Calculated properties

r²SCAN gives Ca2HfSnO6 (P2_1/c, #14) an elastic tensor component C46 of 2.0 GPa.